{"compound": "Cd3Hg2Se2S3", "space_group": "Imm2", "method": "PET-MAD-S 1.6 (machine-learned potential)", "shear modulus (Hill average) [GPa]": 14.05, "Young's modulus (Hill average) [GPa]": 38.74, "highest zone-centre vibration of the computed cell [cm⁻¹]": 274.6, "energy of mixing from Cd3Hg2Se5 and Cd3Hg2S5 in the Imm2 structure [meV/atom]": 8.013, "Poisson's ratio (Hill average)": 0.379, "longitudinal speed of sound in a polycrystal [km/s]": 3.435}
{"compound": "TaMn5Al4", "space_group": "P4/mmm", "method": "DFT-r2SCAN", "remark": "doubtful", "shear modulus (Hill average) [GPa]": 50.46, "Young's modulus (Hill average) [GPa]": 128.7, "elastic constant C11 [GPa]": 123.5, "elastic constant C12 [GPa]": 105.1, "elastic constant C13 [GPa]": 69.78, "elastic constant C33 [GPa]": 128.1}
{"compound": "CsLiBr2", "space_group": "Immm", "method": "PET-OMAD-S (machine-learned potential)", "shear modulus (Hill average) [GPa]": 7.61, "Young's modulus (Hill average) [GPa]": 19.66, "Poisson's ratio (Hill average)": 0.292, "longitudinal speed of sound in a polycrystal [km/s]": 2.616, "transverse speed of sound in a polycrystal [km/s]": 1.419, "elastic Debye temperature [K]": 147.1}
{"compound": "Hg2Zn2S3Se", "space_group": "Cm", "method": "MACE-MPA-0 (machine-learned potential)", "shear modulus (Hill average) [GPa]": 19.85, "Young's modulus (Hill average) [GPa]": 53.08, "Poisson's ratio (Hill average)": 0.337, "longitudinal speed of sound in a polycrystal [km/s]": 3.661, "transverse speed of sound in a polycrystal [km/s]": 1.815, "elastic Debye temperature [K]": 209.2}
{"compound": "SrAu2ZnSn", "space_group": "I-4m2", "method": "PET-OMAD-S (machine-learned potential)", "shear modulus (Hill average) [GPa]": 16.29, "Young's modulus (Hill average) [GPa]": 45.32, "elastic constant C11 [GPa]": 84.91, "elastic constant C12 [GPa]": 48.76, "elastic constant C13 [GPa]": 72.22, "elastic constant C33 [GPa]": 100.0}
{"compound": "Co3NiAl3", "space_group": "R3m", "method": "PET-OMat-S (machine-learned potential)", "shear modulus (Hill average) [GPa]": 65.32, "Young's modulus (Hill average) [GPa]": 169.3, "elastic constant C11 [GPa]": 217.5, "elastic constant C12 [GPa]": 108.7, "elastic constant C13 [GPa]": 73.92, "elastic constant C33 [GPa]": 303.2}
{"compound": "Sr2Ca6Ir", "space_group": "Fm-3m", "method": "PET-MAD-S 1.6 (machine-learned potential)", "shear modulus (Hill average) [GPa]": 11.12, "Young's modulus (Hill average) [GPa]": 28.19, "elastic constant C11 [GPa]": 30.01, "elastic constant C12 [GPa]": 15.32, "elastic constant C44 [GPa]": 14.68, "Poisson's ratio (Hill average)": 0.268}
{"compound": "MgNb2S4", "space_group": "Pnnm", "method": "MACE-MPA-0 (machine-learned potential)", "shear modulus (Hill average) [GPa]": 56.23, "Young's modulus (Hill average) [GPa]": 139.4, "Poisson's ratio (Hill average)": 0.239, "longitudinal speed of sound in a polycrystal [km/s]": 6.073, "transverse speed of sound in a polycrystal [km/s]": 3.555, "elastic Debye temperature [K]": 447.5}
{"compound": "RuCuAl", "space_group": "F-43m", "method": "DFT (LDA)", "shear modulus (Hill average) [GPa]": 16.63, "Young's modulus (Hill average) [GPa]": 48.33, "elastic constant C11 [GPa]": 192.6, "elastic constant C12 [GPa]": 162.0, "elastic constant C44 [GPa]": 17.56}
{"compound": "Ta3WCo6", "space_group": "P1", "method": "EAM (force field)", "remark": "doubtful: it relaxed to a cell whose proportions differ from the given one's by over 8%", "shear modulus (Hill average) [GPa]": 69.30, "Young's modulus (Hill average) [GPa]": 186.9, "highest zone-centre vibration of the computed cell [cm⁻¹]": 324.1, "energy of mixing from Ta2Co3 and W2Co3 in the Fdd2 structure [meV/atom]": -6.541, "Poisson's ratio (Hill average)": 0.348, "longitudinal speed of sound in a polycrystal [km/s]": 4.702}
{"compound": "V2Pd2C", "space_group": "R-3m", "method": "PET-MAD-S 1.6 (machine-learned potential)", "shear modulus (Hill average) [GPa]": 73.00, "Young's modulus (Hill average) [GPa]": 193.5, "elastic constant C11 [GPa]": 282.0, "elastic constant C12 [GPa]": 109.6, "elastic constant C13 [GPa]": 137.9, "elastic constant C33 [GPa]": 340.2}
{"compound": "In2PAs", "space_group": "Pca2_1", "method": "DFT-PBEsol", "shear modulus (Hill average) [GPa]": 30.31, "Young's modulus (Hill average) [GPa]": 77.82, "Poisson's ratio (Hill average)": 0.284, "Vickers hardness (empirical estimate) [GPa]": 4.577, "longitudinal speed of sound in a polycrystal [km/s]": 4.179, "transverse speed of sound in a polycrystal [km/s]": 2.297}
{"compound": "ZrCr2Al4", "space_group": "I4/mmm", "method": "SevenNet-l3i5 (machine-learned potential)", "shear modulus (Hill average) [GPa]": 57.25, "Young's modulus (Hill average) [GPa]": 149.8, "elastic constant C11 [GPa]": 199.3, "elastic constant C12 [GPa]": 123.4, "elastic constant C13 [GPa]": 68.51, "elastic constant C33 [GPa]": 252.2}
{"compound": "Ca4ZnCdN4", "space_group": "Cmmm", "method": "PET-OMAD-S (machine-learned potential)", "shear modulus (Hill average) [GPa]": 40.45, "Young's modulus (Hill average) [GPa]": 104.2, "highest zone-centre vibration of the computed cell [cm⁻¹]": 637.2, "energy of mixing from Ca2ZnN2 and Ca2CdN2 in the I4/mmm structure [meV/atom]": 6.695, "Poisson's ratio (Hill average)": 0.288, "longitudinal speed of sound in a polycrystal [km/s]": 5.795}
{"compound": "In3Al2As3Sb2", "space_group": "Imm2", "method": "PET-MAD-S 1.6+D3(BJ) (machine-learned potential)", "shear modulus (Hill average) [GPa]": 26.68, "Young's modulus (Hill average) [GPa]": 69.10, "Poisson's ratio (Hill average)": 0.295, "Vickers hardness (empirical estimate) [GPa]": 4.028, "longitudinal speed of sound in a polycrystal [km/s]": 4.239, "transverse speed of sound in a polycrystal [km/s]": 2.286}
{"compound": "TaMoRuCo4Rh", "space_group": "Amm2", "method": "MACE-MPA-0 (machine-learned potential)", "shear modulus (Hill average) [GPa]": 105.6, "Young's modulus (Hill average) [GPa]": 275.7, "highest zone-centre vibration of the computed cell [cm⁻¹]": 239.9, "energy of mixing from TaMoRuCo5 and TaMoRuRh5 in the Amm2 structure [meV/atom]": 4.476, "Poisson's ratio (Hill average)": 0.305, "longitudinal speed of sound in a polycrystal [km/s]": 5.698}
{"compound": "Co3PdNi2", "space_group": "P3m1", "method": "EAM (force field)", "shear modulus (Hill average) [GPa]": 63.74, "Young's modulus (Hill average) [GPa]": 170.4, "elastic constant C11 [GPa]": 276.9, "elastic constant C12 [GPa]": 129.2, "elastic constant C13 [GPa]": 112.0, "elastic constant C33 [GPa]": 308.2}
{"compound": "Ga4SeS3", "space_group": "C2/m", "method": "PET-OMat-S+D3(BJ) (machine-learned potential)", "shear modulus (Hill average) [GPa]": 20.55, "Young's modulus (Hill average) [GPa]": 51.33, "Poisson's ratio (Hill average)": 0.249}
{"compound": "Hf4TiZn5", "space_group": "P4/mmm", "method": "DFT-PBEsol", "shear modulus (Hill average) [GPa]": 53.45, "Young's modulus (Hill average) [GPa]": 140.6, "elastic constant C11 [GPa]": 161.3, "elastic constant C12 [GPa]": 108.8, "elastic constant C13 [GPa]": 111.6, "elastic constant C33 [GPa]": 157.8}
{"compound": "Pd6CdGa", "space_group": "P-6m2", "method": "PET-MAD-S 1.6 (machine-learned potential)", "shear modulus (Hill average) [GPa]": 33.32, "Young's modulus (Hill average) [GPa]": 92.93, "highest zone-centre vibration of the computed cell [cm⁻¹]": 222.8, "Poisson's ratio (Hill average)": 0.394}
{"compound": "GaAl2As2Sb", "space_group": "Imm2", "method": "DFT-PBEsol", "shear modulus (Hill average) [GPa]": 36.36, "Young's modulus (Hill average) [GPa]": 91.86, "Poisson's ratio (Hill average)": 0.263, "Vickers hardness (empirical estimate) [GPa]": 5.491, "longitudinal speed of sound in a polycrystal [km/s]": 5.060}
{"compound": "AuPd2InSn2", "space_group": "P-3m1", "method": "PET-MAD-S 1.6 (machine-learned potential)", "shear modulus (Hill average) [GPa]": 9.24, "Young's modulus (Hill average) [GPa]": 26.69, "elastic constant C11 [GPa]": 120.3, "elastic constant C12 [GPa]": 78.36, "elastic constant C13 [GPa]": 62.61, "elastic constant C33 [GPa]": 90.93}
{"compound": "TaWCo4", "space_group": "P-3m1", "method": "SevenNet-l3i5 (machine-learned potential)", "shear modulus (Hill average) [GPa]": 86.90, "Young's modulus (Hill average) [GPa]": 234.2, "elastic constant C11 [GPa]": 397.5, "elastic constant C12 [GPa]": 192.0, "elastic constant C13 [GPa]": 182.6, "elastic constant C33 [GPa]": 395.6}
{"compound": "Ti7Mn2", "space_group": "C2/m", "method": "SevenNet-0 (machine-learned potential)", "shear modulus (Hill average) [GPa]": 25.35, "Young's modulus (Hill average) [GPa]": 70.20, "Poisson's ratio (Hill average)": 0.385, "longitudinal speed of sound in a polycrystal [km/s]": 5.036, "transverse speed of sound in a polycrystal [km/s]": 2.179, "elastic Debye temperature [K]": 294.7}